{"formula": "HfTaSe", "sg": "P4/nmm, tetragonal", "case": "isolated sheet, 3 layers", "xc": "rev-vdW-DF2", "density of electronic states g(E) within roughly 0.2 eV on either side of the Fermi level [states/eV per atom]": 0.606}
{"formula": "KRh2As2", "sg": "I4/mmm", "xc": "MS0", "density of electronic states g(E) within roughly 0.2 eV on either side of the Fermi level [states/eV per atom]": 0.274}
{"formula": "Mg4CuZn (100) surface", "sg": "I422, tetragonal", "case": "6.5 Å film", "xc": "HSE", "remark": "doubtful", "density of electronic states g(E) within roughly 0.2 eV on either side of the Fermi level [states/eV per atom]": 0.342}
{"formula": "Ti3MoAl2 (10-10) surface", "sg": "P-3m1, trigonal", "case": "11.6 Å film", "xc": "r²SCAN", "density of electronic states g(E) within roughly 0.2 eV on either side of the Fermi level [states/eV per atom]": 0.649}
{"formula": "YTiIr2Al (100) surface", "sg": "I-4m2, tetragonal", "case": "6.0 Å film", "xc": "SOGGA", "density of electronic states g(E) within roughly 0.2 eV on either side of the Fermi level [states/eV per atom]": 0.585}
{"formula": "YPdGe2 (001) surface", "sg": "Cmcm, orthorhombic", "case": "8.5 Å film", "xc": "mBEEF", "density of electronic states g(E) within roughly 0.2 eV on either side of the Fermi level [states/eV per atom]": 0.431}
{"formula": "Nb2Co7", "sg": "C2/m, monoclinic", "xc": "HSE", "density of electronic states g(E) within roughly 0.2 eV on either side of the Fermi level [states/eV per atom]": 0.396, "spin polarization around the Fermi energy [%]": 3.19, "maximum atom-resolved spin moment [μ_B]": 1.951}
{"formula": "MgInSnBi (110) surface", "sg": "P4mm, tetragonal", "case": "7.3 Å film", "xc": "HSE", "density of electronic states g(E) within roughly 0.2 eV on either side of the Fermi level [states/eV per atom]": 0.447}
{"formula": "MgPd4Sn2 (0001) surface", "sg": "R-3m, rhombohedral", "case": "21.7 Å film", "xc": "r²SCAN", "density of electronic states g(E) within roughly 0.2 eV on either side of the Fermi level [states/eV per atom]": 0.429}
{"formula": "Y4NbN5 (110) surface", "sg": "I4, tetragonal", "case": "10.6 Å film", "xc": "r²SCAN", "density of electronic states g(E) within roughly 0.2 eV on either side of the Fermi level [states/eV per atom]": 0.353}
{"formula": "Ag7Cu3", "sg": "P4/mmm, tetragonal", "xc": "r2SCAN+rVV10", "density of electronic states g(E) within roughly 0.2 eV on either side of the Fermi level [states/eV per atom]": 0.279}
{"formula": "Sc2CuGe2", "sg": "C2/m", "case": "(010) surface, 6.0 Å film", "xc": "r²SCAN", "density of electronic states g(E) within roughly 0.2 eV on either side of the Fermi level [states/eV per atom]": 0.631}
{"formula": "Sc3In2Se6", "case": "(010) film, about 12 Å thick (on the ordered crystal's own axes)", "xc": "HSE", "density of electronic states g(E) within roughly 0.2 eV on either side of the Fermi level [states/eV per atom]": 0.182}
{"formula": "Nb4Sn3 (101) surface", "sg": "I4/mmm, tetragonal", "case": "10.6 Å film", "xc": "rev-vdW-DF2", "density of electronic states g(E) within roughly 0.2 eV on either side of the Fermi level [states/eV per atom]": 0.757}
{"formula": "CaZn2Al2", "sg": "I4/mmm", "xc": "GGA-PBEsol", "density of electronic states g(E) within roughly 0.2 eV on either side of the Fermi level [states/eV per atom]": 0.350}
{"formula": "NiAgAl3", "sg": "R3m", "xc": "HSE12s", "density of electronic states g(E) within roughly 0.2 eV on either side of the Fermi level [states/eV per atom]": 0.331}
{"formula": "Rh3Pd (110) surface", "sg": "P4/mmm, tetragonal", "case": "5.7 Å film", "xc": "r2SCAN+SOC", "density of electronic states g(E) within roughly 0.2 eV on either side of the Fermi level [states/eV per atom]": 1.686}
{"formula": "Mg4ZrZn5 (110) surface", "sg": "P4/mmm, tetragonal", "case": "4.5 Å film", "xc": "HSE", "remark": "doubtful", "density of electronic states g(E) within roughly 0.2 eV on either side of the Fermi level [states/eV per atom]": 0.420}
{"formula": "Mg2Pd3Sn", "sg": "P-3m1", "case": "(10-10) surface, 3.9 Å film", "xc": "HSE", "remark": "doubtful", "density of electronic states g(E) within roughly 0.2 eV on either side of the Fermi level [states/eV per atom]": 0.266}
{"formula": "Ti3Pd3Ge2Si", "case": "thin film exposing the (10-10) face, about 11 Å thick (on the ordered crystal's own axes), with Sn for the outermost Ge", "xc": "r²SCAN", "density of electronic states g(E) within roughly 0.2 eV on either side of the Fermi level [states/eV per atom]": 0.674, "spin polarization around the Fermi energy [%]": 17.54, "maximum atom-resolved spin moment [μ_B]": 1.038}
{"formula": "YCoRuGe2", "sg": "I-4m2", "xc": "rMGGAC", "density of electronic states g(E) within roughly 0.2 eV on either side of the Fermi level [states/eV per atom]": 0.403}
{"formula": "Sc6GeTe5", "sg": "C2/m", "case": "(100) surface, 10.0 Å film", "xc": "HSE", "density of electronic states g(E) within roughly 0.2 eV on either side of the Fermi level [states/eV per atom]": 0.377}
{"formula": "Sc2Cu2Sn (101) surface", "sg": "P4/mbm, tetragonal", "case": "9.3 Å film", "xc": "DFT-LDA", "density of electronic states g(E) within roughly 0.2 eV on either side of the Fermi level [states/eV per atom]": 0.797}
{"formula": "Cu2InSn (001) surface", "sg": "Pmmn, orthorhombic", "case": "14.3 Å film", "xc": "GGA-PBEsol", "density of electronic states g(E) within roughly 0.2 eV on either side of the Fermi level [states/eV per atom]": 0.380}